| Crystal | Case | Theory | Remark | Work function of the uncoated surface [eV] |
|---|---|---|---|---|
| clean platinum (111) surface | ordered monolayer of the amine C4H11N (R-NH2 → RNH2*, R = butyl), packing density 5 molecules/nm², 1 per supercell | optB88-vdW on rev-vdW-DF2 geometries | not checked against measurements; noisy by about 0.05 eV | 5.99 |